Simulation summary

When an Ag atom occupying a Ta lattice site in AlB2-type B2Ta (P6/mmm, hexagonal) (1 out of 24) is calculated with vdW-DF3-opt2, the near-Fermi-level density of states (DOS, window half-width ≈ 0.4 eV) is 0.312 states/eV per atom.

We ran HSEsol on a (101) film of Pd4Si (≈9 Å thick, Pd → Au substitution at the outermost Pd sites) and found that its electron work function is 4.91 eV.

We ran DFT-LDA on scheelite-type O4ScV (0 0 1) (I41/a, tetragonal) (10.6 Å slab) and found that its CBM depth below vacuum is 5.63 eV.

We ran rVV10 on a Si atom occupying a Ga lattice site in GaIn2Se3 (C2/m, monoclinic) (1 out of 6) and found that its energy of substitution is 1.36 eV.

When a neutral Zr antisite on the Fe site in C15 Fe2Zr (supercell size: 24 atoms, chemical potential limit: Fe-rich) is calculated with DFT (PBEsol), the formation energy E_f is 2.33 eV.

When Mo3V4 (R-3m, rhombohedral) is calculated with HSE06 hybrid DFT, the calculated VBM–CBM gap is 0.00 eV.

We ran DFT (PBEsol) on a neutral In-on-Rh antisite in Ca2RhIn3 (R-3m) (24-atom cell, from the pure elements) (remark: doubtful: the cell, or its vacuum, may be too small for this result) and found that its formation energy E_f is 0.47 eV.

When a neutral Si vacancy defect (site 9 of 12) in C3GeSi12 (P1, triclinic) (32-atom supercell) is calculated with BEEF-vdW, the near-Fermi-level density of states (DOS, window half-width ≈ 0.4 eV) is 0.174 states/eV per atom.

When ErAgW2O8 (C2/m) is calculated with r2SCAN+SOC, the maximum local spin moment is 2.865 Bohr magnetons and the maximum absolute site-resolved orbital moment m_orb is 0.954 Bohr magnetons.

We ran rev-vdW-DF2 on a neutral Ge vacancy defect (site 2 of 2) in Ge5La8Sb (I-4, tetragonal) (28-atom supercell) and found that its near-Fermi-level density of states (DOS, window half-width ≈ 0.4 eV) is 0.806 states/eV per atom.

We ran MS0 on a Ca atom occupying an Y lattice site in Mg2Pd3Y (P4/mmm, tetragonal) (1 out of 4) and found that its near-Fermi-level density of states (DOS, window half-width ≈ 0.4 eV) is 0.401 states/eV per atom.

We ran r2SCAN+rVV10 on a neutral La-on-Tl antisite (site 1 of 2) in LaScTl2Se4 (P2/m) (32-atom cell) (remark: doubtful) and found that its net magnetic moment of the simulation cell (spin only) is 0.486 Bohr magnetons and its maximum local spin moment is 0.113 Bohr magnetons.

When a neutral Mo vacancy defect (next to 3 Mo and 11 V) in Mo3V13 (Amm2, orthorhombic) (32-atom supercell) is calculated with DFT (PBEsol), the near-Fermi-level density of states (DOS, window half-width ≈ 0.4 eV) is 1.337 states/eV per atom.

We ran HSE06 hybrid DFT on Cs2U2O6BrCl (Pm) (remark: doubtful: it includes the strain energy of another functional's geometry) and found that its mixing energy relative to CsUO3Cl and CsUO3Br in the P21/m structure is 0.706 meV/atom.

We ran HSE06 hybrid DFT on a Pd atom occupying a Cu lattice site in Co2Cu3Ti3 (P-62m, hexagonal) (1 out of 9) and found that its near-Fermi-level density of states (DOS, window half-width ≈ 0.4 eV) is 0.378 states/eV per atom.

When a neutral Mo antisite on the W site (site 3 of 3) in Mo4TaW5 (P4/mmm, tetragonal) (supercell size: 40 atoms, reference: pure elements) is calculated with DFT (PBEsol), the formation energy E_f is 0.03 eV.

We ran r2SCAN+SOC on BiMg4Pd (0 0 1) (C2/c, monoclinic) (10.5 Å slab) and found that its near-Fermi-level density of states (DOS, window half-width ≈ 0.2 eV) is 0.302 states/eV per atom.

When CoHfMoTi (F-43m, cubic) is calculated with HSEsol, the near-Fermi-level density of states (DOS, window half-width ≈ 0.2 eV) is 0.435 states/eV per atom and the ⟨v_F⟩ is 5.798 10⁵ m/s.

When Ga2Ir2Ta2Zr (10-11) (R-3m, rhombohedral) (7.4 Å slab) is calculated with r2SCAN meta-GGA, the mean nearest-neighbor separation is 2.585 Å, the film thickness (nucleus to nucleus) is 6.294 Å and the shortest interatomic distance d_min is 2.523 Å.

We ran rVV10 on a P atom occupying a S lattice site (site 1 of 2) in In6S2Se3Te (P3m1, trigonal) (12.5% P-doped) and found that its calculated gap between the highest occupied and lowest unoccupied levels is 0.000 eV.

When a Se atom occupying a P lattice site in Hf2NiP (P-1, triclinic) (1 out of 8) is calculated with PET-OMat-S (machine-learned potential), the energy of substitution is 0.99 eV.

When Ga2NbTa2 (1 0 0) (P4/mbm, tetragonal) (3.4 Å slab) is calculated with WC, the near-Fermi-level density of states (DOS, window half-width ≈ 0.2 eV) is 0.948 states/eV per atom.

We ran HSE06 hybrid DFT on C4HfMo2N2Ti3 (C2, monoclinic) and found that its average volume per atom is 10.2 Å³/atom.

When ScIn2N3 (P-3m1) is calculated with DFT (PBEsol), the bulk modulus K is 190 GPa.